Relaxed structures from a DFT study of Zn on Ga's site next to interstitial H in GaP (F-43m)

They can include metastable forms, forms that only their symmetry keeps from distorting, and reference structures, such as a clean host or a free molecule. Many lattices were held, and may come from another functional. Learned potentials proposed many of the starting structures, and made any amorphous part.

A supercell with the defect (107 Ga, 1 H, 108 P and 1 Zn atoms, charge -1, net moment 1 μB), relaxed in HSE06:
217
Lattice="0 0 16.3558 0 16.3559 0 -16.3559 0 0" pbc="T T T"
Ga -10.903 0 0
Ga -5.448 0.004 0.003
Ga -8.173 2.729 0.002
Ga -2.716 2.736 0.008
Ga -10.906 5.45 -0.001
Ga -5.44 5.462 0.01
Ga -13.629 8.155 0.001
Ga -8.179 8.177 -0.001
Ga -10.908 10.899 0.003
Ga -0.021 10.904 0.001
Ga -13.634 13.625 0.004
Ga -8.177 13.63 0
Ga -2.727 13.627 -0.001
P -14.976 6.796 1.338
P -1.382 9.558 1.34
P -14.992 1.36 1.36
P -9.536 1.361 1.361
P -4.086 1.368 1.365
P -12.261 4.08 1.363
P -6.809 4.092 1.365
P -1.354 4.099 1.362
P -9.543 6.815 1.362
P -4.076 6.822 1.366
P -12.272 9.543 1.36
P -6.816 9.541 1.361
P -14.99 12.262 1.361
P -9.54 12.268 1.361
P -4.097 12.272 1.364
P -12.265 14.993 1.361
P -6.816 14.997 1.361
P -1.362 14.99 1.362
Zn -16.302 8.231 2.612
Ga -8.175 0.002 2.726
Ga -2.725 -0.001 2.725
Ga -10.901 2.722 2.723
Ga -5.449 2.729 2.733
Ga 0 2.728 2.721
Ga -13.637 5.458 2.706
Ga -8.179 5.453 2.724
Ga -10.914 8.178 2.723
Ga -5.449 8.177 2.722
Ga -13.62 10.912 2.748
Ga -8.179 10.903 2.725
Ga -2.72 10.897 2.708
Ga -10.895 13.638 2.726
Ga -5.455 13.633 2.723
Ga 0.001 13.619 2.724
Ga -13.631 16.354 2.725
Ga -2.692 5.48 2.754
P -12.264 1.359 4.088
P -6.817 1.361 4.089
P -1.363 1.362 4.087
P -14.987 4.079 4.084
P -9.542 4.088 4.088
P -4.088 4.091 4.089
P -12.275 6.815 4.086
P -6.816 6.815 4.087
P -9.544 9.54 4.087
P -4.1 9.548 4.085
P -14.977 9.556 4.066
P -12.249 12.285 4.088
P -6.819 12.271 4.088
P -1.362 12.259 4.087
P -14.993 14.99 4.087
P -9.536 14.999 4.089
P -4.089 14.992 4.089
P -1.21 6.971 4.241
H -0.302 7.901 5.004
Ga -13.628 2.724 5.448
Ga -2.734 2.72 5.449
Ga -5.459 5.443 5.449
Ga -10.911 5.456 5.445
Ga -13.648 8.199 5.433
Ga -16.335 10.884 5.434
Ga -5.455 10.907 5.449
Ga -2.722 13.622 5.446
Ga 0 16.354 5.45
Ga -8.182 2.723 5.45
Ga -16.348 5.403 5.487
Ga -8.18 8.178 5.45
Ga -2.78 8.185 5.49
Ga -10.908 10.904 5.453
Ga -13.63 13.626 5.453
Ga -8.18 13.63 5.452
Ga -10.905 16.354 5.452
Ga -5.454 16.352 5.451
P -14.992 1.36 6.815
P -9.542 1.361 6.815
P -4.093 1.357 6.815
P -12.266 4.088 6.815
P -6.821 4.084 6.816
P -1.373 4.06 6.833
P -14.978 6.804 6.821
P -9.543 6.814 6.814
P -4.121 6.804 6.835
P -12.266 9.537 6.815
P -6.818 9.543 6.816
P -1.373 9.554 6.821
P -14.997 12.268 6.816
P -9.542 12.267 6.816
P -4.09 12.268 6.816
P -12.267 14.992 6.816
P -6.817 14.992 6.816
P -1.364 14.991 6.814
Ga -13.629 -0.001 8.178
Ga -8.179 -0.001 8.178
Ga -10.904 2.726 8.176
Ga -5.453 2.725 8.177
Ga 0.001 2.715 8.188
Ga -13.622 5.459 8.183
Ga -8.181 5.452 8.176
Ga -2.728 5.45 8.179
Ga -10.905 8.181 8.177
Ga -5.465 8.18 8.19
Ga -0.003 8.174 8.16
Ga -13.632 10.902 8.172
Ga -8.179 10.905 8.178
Ga -2.719 10.911 8.184
Ga -16.353 13.629 8.177
Ga -10.905 13.629 8.178
Ga -5.451 13.63 8.176
Ga -2.726 16.353 8.176
P -12.266 1.363 9.54
P -6.816 1.362 9.541
P -1.365 1.356 9.547
P -14.99 4.088 9.541
P -9.54 4.088 9.541
P -4.091 4.086 9.543
P -12.258 6.816 9.548
P -6.823 6.813 9.548
P -1.363 6.815 9.539
P -14.996 9.538 9.535
P -9.541 9.542 9.541
P -4.09 9.544 9.542
P -12.268 12.265 9.54
P -6.815 12.268 9.541
P -1.363 12.276 9.549
P -14.992 14.992 9.541
P -9.541 14.992 9.541
P -4.09 14.993 9.541
Ga -10.904 0 10.904
Ga -5.451 0.001 10.905
Ga -13.629 2.726 10.904
Ga -8.177 2.726 10.905
Ga -2.726 2.726 10.906
Ga -10.899 5.452 10.907
Ga -5.452 5.452 10.906
Ga 0 5.452 10.902
Ga -13.632 8.179 10.902
Ga -8.182 8.179 10.905
Ga -2.726 8.178 10.902
Ga -10.906 10.904 10.904
Ga -5.452 10.905 10.904
Ga 0.001 10.902 10.902
Ga -13.63 13.627 10.904
Ga -8.178 13.63 10.904
Ga -2.726 13.634 10.907
Ga 0.001 16.352 10.904
P -14.991 1.357 12.262
P -9.54 1.362 12.267
P -4.09 1.364 12.269
P -12.264 4.087 12.265
P -6.814 4.088 12.269
P -1.363 4.088 12.266
P -14.993 6.815 12.266
P -9.536 6.814 12.267
P -4.089 6.814 12.267
P -12.268 9.542 12.267
P -6.82 9.543 12.263
P -1.363 9.54 12.267
P -14.992 12.265 12.267
P -9.542 12.267 12.266
P -4.09 12.269 12.266
P -12.266 14.992 12.266
P -6.815 14.993 12.267
P -1.364 14.998 12.267
Ga -13.629 -0.001 13.63
Ga -8.177 0.001 13.631
Ga -2.725 0.001 13.633
Ga -16.354 2.719 13.623
Ga -10.902 2.726 13.63
Ga -5.448 2.73 13.635
Ga -13.627 5.451 13.629
Ga -8.175 5.453 13.633
Ga -2.72 5.457 13.635
Ga -10.9 8.177 13.624
Ga -5.457 8.179 13.624
Ga 0.001 8.178 13.637
Ga -13.635 10.899 13.636
Ga -8.179 10.904 13.63
Ga -2.727 10.905 13.63
Ga -10.905 13.628 13.631
Ga -5.451 13.631 13.631
Ga -0.001 13.634 13.624
P -12.265 1.361 14.991
P -6.813 1.364 14.994
P -1.363 1.363 14.992
P -14.991 4.077 14.978
P -9.538 4.088 14.993
P -4.085 4.093 14.997
P -12.255 6.815 14.981
P -6.813 6.815 14.993
P -1.362 6.816 14.998
P -14.993 9.54 15
P -9.541 9.542 14.99
P -4.099 9.542 14.98
P -12.267 12.266 14.993
P -6.816 12.268 14.992
P -1.363 12.278 14.981
P -14.992 14.992 14.99
P -9.54 14.993 14.992
P -4.09 14.995 14.994
Ga -13.629 2.726 16.353
Ga -16.332 5.452 16.351
Ga -2.724 8.201 16.354
Ga -5.45 10.904 16.354
Ga 0 16.353 16.354
